First-principles data

Q: What does r²SCAN give for the $\mathrm{Fe_{Co}}$ defect (site 1 of 3) in NiPt$_3$Co$_2$ (No. 123) (6.25% Fe substitution)?
A: The mean density of states in a window of roughly ±0.4 eV centred on E$_F$ is 0.894 states/eV per atom, the spin polarisation of the electronic states near the Fermi level is -62.53 %, the net spin magnetization integrated over the cell is 50.93 Bohr magnetons and the maximum local spin moment is 3.379 Bohr magnetons.

Task: estimate the SOGGA result for Nb substituting for Sc in rock-salt ScS (Fm-3m) (1 in 16).
Answer: mean density of states in a window of roughly ±0.4 eV centred on E$_F$ 0.542 states/eV per atom

Q: What does LDA give for a neutral Cu vacancy in AgCu2 (Fd-3m) (24-atom cell)?
A: The mean density of states in a window of roughly ±0.4 eV centred on E$_F$ is 0.316 states/eV per atom.

Q: What does AM05 give for the $\mathrm{Ag_{Mn}}$ defect in CsCl-type PdMn (25% Ag substitution) (remark: not the ground state)?
A: The mean density of states in a window of roughly ±0.4 eV centred on E$_F$ is 0.421 states/eV per atom, the spin polarisation of the electronic states near the Fermi level is -31.83 %, the net spin magnetization integrated over the cell is 13.37 Bohr magnetons and the maximum local spin moment is 3.872 Bohr magnetons.